When the band of the C-H stretch of CH2 bonded to Al and C (the lower in wavenumber of 2 such; one mode per cell) at the reacting site after the step O-H* + AlEt3 → O-AlEt2* + C2H6 on hydroxyl-terminated monoclinic HfO$_{2}$($\bar{1}$11) with 2.3 terminal and 2.3 bridged OH per nm² (1.3 nm² per periodic cell) is calculated with DFT (PBEsol) (remark: the product may have lower forms), the average length of the stretching bonds is 1.116 Å. When the band of the O-H stretch of OH bonded to Ta (one mode per cell) at the reacting site after the step Ta-O-H* + HfCl4 → Ta-O-HfCl3* + HCl (earlier: TaCl5 binds at O-H and loses Cl as HCl, then H2O replaces the grafted group's Cl with OH, releasing HCl (four times)) on hydroxylated (101) face of α-cristobalite SiO$_{2}$ with 4.9 OH nm⁻² present as single silanols (1.6 nm² per periodic cell) is calculated with rev-vdW-DF2 (remark: the product may have lower forms), the average length of the stretching bonds is 0.971 Å. When the band of the symmetric C-H stretch of CH3 bonded to C (one mode per cell) at the reacting site after the step N-Hf(NH2)(NEtMe)2* + NH3 → N-Hf(NH2)2(NEtMe)* + HNEtMe (earlier: Hf(NEtMe)4 binds at N-H and loses NEtMe as HNEtMe, then NH3 replaces the grafted group's NEtMe with NH2, releasing HNEtMe) on NH$_{2}$/NH-terminated β-Si$_{3}$N$_{4}$(0001) (6.0 NH$_{2}$ nm⁻², 6.0 NH nm⁻²) (1.5 nm² per periodic cell) is calculated with rev-vdW-DF2 (remark: the product may have lower forms), the average length of the stretching bonds is 1.102 Å. When the band of the symmetric C-H stretch of CH3 bonded to three Mo (one mode per cell) at the reacting site before the step Me* → CH2* + H* (earlier: Me is adsorbed alone) on clean Mo(110) (1.1 nm² per periodic cell) is calculated with DFT (PBEsol), the average length of the stretching bonds is 1.137 Å. We ran DFT (PBEsol) on the band of the N-Hf stretch of Hf bonded to three Cl and N (mixed with the Ti-N stretch of N bonded to Hf and five Ti; one mode per cell) at the reacting site after the step HfCl4 → HfCl3* + Cl* on bare TiN(100) surface with no adsorbates (1.2 nm² per periodic cell) (remark: the product may have lower forms) and found that its average length of the stretching bonds is 2.028 Å. When the band of the Ge-H stretch of GeH bonded to three Ge (one mode per cell) at the reacting site after the step SiH3CH3(g) → SiH2CH3* + H* (at the two atoms of one dimer (bare Ge and bare Ge)) on bare germanium (001) surface with a 2×1 reconstruction (2.6 nm² per periodic cell) is calculated with DFT (PBEsol) (remark: the product may have lower forms), the average length of the stretching bonds is 1.554 Å. When the band of the symmetric C-H stretch of CH2 bonded to C and Ir (one mode per cell) at the reacting site after the step Ru(EtCp)2 → C14H17Ru* + H* (Ru(EtCp)2 dissociates at a C-H bond of an ethyl's CH3) on clean Ir(111) (1.0 nm² per periodic cell) is calculated with DFT (PBEsol) (remark: the product may have lower forms), the average length of the stretching bonds is 1.107 Å. When the band of the Si-H stretch of SiH bonded to two Ge and Si (one mode per cell) at the reacting site after the step BH3(g) → BH2* + H* (at the two atoms of one dimer (bare Si and bare Si)) on clean Si$_{0.5}$Ge$_{0.5}$(001) (2 × 1) (2.5 nm² per periodic cell) is calculated with rev-vdW-DF2 (remark: the product may have lower forms), the average length of the stretching bonds is 1.513 Å. When the band of the symmetric C-H stretch of CH3 bonded to C (6 modes per cell) at the reacting site after the step Si-H* + Hf(NEt2)4 → Si-Hf(NEt2)3* + HNEt2 on dimerized Si(100) slab (2×1 reconstruction, one terminal H per dimer atom) (1.2 nm² per periodic cell) is calculated with r²SCAN+rVV10 (remark: the product may have lower forms), the average length of the stretching bonds is 1.093 Å and the bond-parallel Cartesian force constant k$_{∥}$ between the two bonded atoms is 29.7 eV/Å². When the band of the Hf-Cl stretch of Cl bonded to Hf (the lower in wavenumber of 2 such; one mode per cell) at the reacting site before the step O-H* + O-HfCl3* → (O)2HfCl2* + HCl (earlier: HfCl4 binds at O-H and loses Cl as HCl) on a-InGaZnO$_{4}$ (6.9 OH/nm²) (1.2 nm² per periodic cell) is calculated with DFT (PBEsol) (remark: one small patch, and a learned potential made the glass), the average length of the stretching bonds is 2.425 Å. When the band of the antisymmetric C-H stretch of CH3 bonded to N (2 modes per cell) at the reacting site after the step SiMe3* → SiMe2* + Me* (earlier: SiMe3(NMe2) dissociates at its bond to NMe2) on clean Ru(0001) (1.0 nm² per periodic cell) is calculated with r²SCAN+rVV10 (remark: the product may have lower forms), the average length of the stretching bonds is 1.099 Å and the bond-parallel Cartesian force constant k$_{∥}$ between the two bonded atoms is 28.0 eV/Å². We ran r²SCAN+rVV10 on the band of the antisymmetric C-H stretch of CH3 bonded to Si (6 modes per cell) at the reacting site after the step S-H* + SiMe3(NMe2) → S-SiMe3* + HNMe2 on mixed adlayer of H$_{2}$S, SH and H on sphalerite-structure ZnS(110), formed by adsorbing one molecule per top-layer Zn and dissociating a third of the molecules (1.2 nm² per periodic cell) (remark: the product may have lower forms) and found that its average length of the stretching bonds is 1.093 Å and its bond-parallel Cartesian force constant k$_{∥}$ between the two bonded atoms is 30.2 eV/Å².